Simulation summary

With r2SCAN+rVV10, we obtain for ThOsH<sub>6</sub> in R-3m ((10-10) biaxial strain, ε<sub>∥</sub> = +3%, ε<sub>⊥</sub> = 0) an E<sub>strain</sub> of 11.72 meV/atom and an average of the two in-plane principal stresses (tension taken as positive) of 6.853 GPa. With PBEsol, we obtain for wurtzite CdSe in P63mc (-1.5% biaxial strain in the (0001) plane) an E<sub>strain</sub> of 3.604 meV/atom and an average of the two in-plane principal stresses (tension taken as positive) of -1.299 GPa. With r2SCAN, we obtain for BeZnTe2 in P3m1 (-2.25% biaxial strain in the (0001) plane) an E<sub>strain</sub> of 10.77 meV/atom and an average of the two in-plane principal stresses (tension taken as positive) of -3.031 GPa. With PET-MAD-S 1.6 (machine-learned potential), we obtain for baddeleyite titanium dioxide ((001) plane strained biaxially by -1.5%) an E<sub>strain</sub> of 4.468 meV/atom and an average of the two in-plane principal stresses (tension taken as positive) of -5.312 GPa. Calculations on ScZnAlO<sub>4</sub> in R3m (-2.4% uniaxial deformation along [0001]) with r2SCAN yield an E<sub>strain</sub> of 4.635 meV/atom and a stress along the uniaxial loading direction (positive for tension) of -5.582 GPa. Calculations on barium hexafluorostannate in Fm-3m ((001) plane strained biaxially by -1.6%) with PBEsol+D3 yield an E<sub>strain</sub> of 5.174 meV/atom and an average of the two in-plane principal stresses (tension taken as positive) of -2.350 GPa. With PBEsol, we obtain for Cs<sub>2</sub>SrCdCl<sub>6</sub> in Fm-3m ((110) biaxial strain, ε<sub>∥</sub> = +1.6%, ε<sub>⊥</sub> = 0) an E<sub>strain</sub> of 3.059 meV/atom and an average of the two in-plane principal stresses (tension taken as positive) of 0.933 GPa. Calculations on cubic manganese hexafluorozirconate in Fm-3m ((001) plane strained biaxially by +1%) with PET-OMat-S (machine-learned potential) yield an E<sub>strain</sub> of 1.877 meV/atom and an average of the two in-plane principal stresses (tension taken as positive) of 1.613 GPa. Calculations on Y<sub>2</sub>SiMoO<sub>8</sub> in I-4 ((001) biaxial strain, ε<sub>∥</sub> = +2.4%, ε<sub>⊥</sub> = 0) with r2SCAN yield an E<sub>strain</sub> of 16.20 meV/atom and an average of the two in-plane principal stresses (tension taken as positive) of 8.746 GPa. With PET-OMAD-S (machine-learned potential), we obtain for Ta<sub>3</sub>Nb<sub>4</sub> in I4/mmm ((001) plane strained biaxially by -1.6%) an E<sub>strain</sub> of 3.624 meV/atom and an average of the two in-plane principal stresses (tension taken as positive) of -2.264 GPa. Calculations on SnGe<sub>12</sub>Si<sub>3</sub> in P3m1 ((0001) plane strained biaxially by +3%) with PBEsol yield an E<sub>strain</sub> of 20.01 meV/atom and an average of the two in-plane principal stresses (tension taken as positive) of 4.356 GPa. With r2SCAN, we obtain for tetragonal strontium carbide in I4/mmm ((110) biaxial strain, ε<sub>∥</sub> = +2.4%, ε<sub>⊥</sub> = 0) an E<sub>strain</sub> of 9.626 meV/atom and an average of the two in-plane principal stresses (tension taken as positive) of 3.208 GPa. Calculations on AlB3P4 in Cm (+1.6% biaxial strain in the (010) plane) with AM05 yield an E<sub>strain</sub> of 7.169 meV/atom and an average of the two in-plane principal stresses (tension taken as positive) of 5.106 GPa. Calculations on Hg<sub>2</sub>Zn<sub>4</sub>S<sub>3</sub>Se<sub>3</sub> in P3m1 (-2% uniaxial deformation along [0001]) with LDA yield an E<sub>strain</sub> of 2.817 meV/atom and a stress along the uniaxial loading direction (positive for tension) of -1.972 GPa. With r2SCAN, we obtain for GaAl<sub>2</sub>N<sub>3</sub> in Imm2 ((001) plane strained biaxially by +2%) an E<sub>strain</sub> of 7.230 meV/atom and an average of the two in-plane principal stresses (tension taken as positive) of 5.389 GPa. With r2SCAN, we obtain for InGa<sub>2</sub>Al<sub>2</sub>As<sub>5</sub> in I-4m2 (+1.5% uniaxial deformation along [110]) an E<sub>strain</sub> of 1.290 meV/atom and a stress along the uniaxial loading direction (positive for tension) of 1.170 GPa.